[DFT-LDA] ZrSnS2Te2 [Cm] (remark: doubtful: it includes the strain energy of another functional's geometry): formation energy = -0.7 eV per atom
[GGA-PBEsol] Ba2Sr2Hg3Ga [Pm], periodic 2/2 multilayer: calculated E_gap = 0.0 eV
[GGA-PBEsol] Hg2SeS [P-4m2], 3 + 3 superlattice: ρ = 7.809 g/cm³, ⟨dNN⟩ = 2.598 Å, unit-cell edge length a = 4.259 Å, unit-cell edge length c = 18.01 Å, average bond length from Se to its 4 closest atoms = 2.652 Å, average bond length from S to its 4 closest atoms = 2.561 Å
[r²SCAN] Sr3MgSe2S2 [P4mm], 4 + 4 superlattice: volume per atom = 27 Å3/atom
[r²SCAN] TaCoMo [P-4m2], 2 + 2 superlattice: DOS near EF (about ±0.4 eV) = 1.076 states/eV per atom, Hill shear modulus = 69.85 GPa, isotropic Young's modulus in the Voigt–Reuss–Hill (VRH) scheme = 191.6 GPa, isotropic Poisson ratio (VRH) = 0.372, longitudinal wave velocity of the polycrystalline aggregate = 5.202 km s⁻¹, polycrystalline transverse sound velocity = 2.351 km s⁻¹
[GGA-PBEsol] Ir2SnGe [P-3m1], periodic 2/2 multilayer: power reflection coefficient at 589 nm = 61.00 %, RI at 589 nm = 2.110, extinction coefficient at 589 nm = 3.459, RI at 193 nm = 1.693, extinction coefficient at 193 nm = 2.574
[GGA-PBEsol] Y6Ga2CN [P4/mmm], periodic 1/1 multilayer: formation energy = -0.8 eV per atom
[HISS] V5Ru [Cmmm]: calculated E_gap = 0.0 eV
[HSE] Ca2ZnCdP2 [Cm], periodic 1/1 multilayer: calculated E_gap = 1.4 eV
[HLE17] Mg2YSiGe [Cmmm], periodic 1/1 multilayer: DOS near EF (about ±0.4 eV) = 0.437 states/eV per atom
[HSE] Ir3Co [I4/mmm] (remark: doubtful): volume per atom = 14 Å3/atom
[SevenNet-l3i5 (machine-learned potential)] CsAg2I2Br [Cmcm]: formation energy = -0.9 eV per atom
[GGA-PBEsol] SnGeS4 [P2221], 2 + 2 superlattice: static relative permittivity = 10
[HSE] Ti2Si [I4/mcm]: formation energy = -0.8 eV per atom
[HSE] NaLiPbGeCl6 [R3]: formation energy = -1.4 eV per atom
[HSE] Ca2Mg4Se3S3 [P2/c], periodic 2/2 multilayer: directionally averaged hole effective mass (harmonic mean) = 0.481 mₑ
[PET-OMat-S (machine-learned potential)] Y2PdAl [Amm2]: Debye temperature ΘD from the average sound velocity = 193.0 K
[revTPSS] RbScS2 [R3m]: calculated E_gap = 2.0 eV
[OFR2] HfCuGa [P63/mmc]: DOS near EF (about ±0.4 eV) = 0.608 states/eV per atom
[PET-OMat-S (machine-learned potential)] Fe3CoPt2 [P2/m]: formation energy = -0.1 eV per atom
[PBEsol+DMFT] MoAs [P-6m2]: largest screened d-shell local moment in the paramagnetic phase = 0.098 μB, maximum instantaneous local moment of a d shell = 1.749 μB, quasi-particle mass in units of the bare band mass = 1.116
[revTPSS] InAl2NP2 [P3m1]: volume per atom = 19 Å3/atom
[HISS] Ca2Rh2SiGeN2 [P4mm], periodic 1/1 multilayer: calculated E_gap = 0.0 eV
[PET-OMat-S (machine-learned potential)] WMoRuRh [P4mm], periodic 3/3 multilayer: formation energy = -0.1 eV per atom